Simulation summary

r2SCAN+rVV10 run on Ti3FeIr2 in P4/mmm, (101) surface, 14.0 Å film finished: surface energy = 3.1 J/m²
r²SCAN run on Hf4S in P2/c, (001) surface, 8.6 Å film finished: surface energy = 2.2 J/m²
HSE run on Co5CuGa4 in P4/mmm, (110) surface, 8.0 Å film (remark: doubtful: it includes the strain energy of another functional's geometry) finished: surface energy = 0.7 J/m²
PET-OMAD-S+D3(BJ) (machine-learned potential) run on BaCuAs(001) surface in P213, 13.2 Å thick layer finished: surface energy = 1.0 J/m²
GGA-PBEsol run on CdZn3Te4 in Cm, (010) surface, 10.9 Å film finished: surface energy = 0.3 J/m²
r2SCAN+SOC run on V5Pd in C2/m, (010) surface, 9.1 Å film (remark: doubtful: it includes the strain energy of another functional's geometry) finished: surface energy = 2.8 J/m²
HISS run on ScZr5N6(010) surface in C2/m, 9.6 Å thick layer (remark: doubtful: it includes the strain energy of another functional's geometry) finished: surface energy = 3.1 J/m²
GGA-PBEsol run on W3Mo2Ni(010) surface in Amm2, 8.1 Å thick layer finished: surface energy = 3.4 J/m²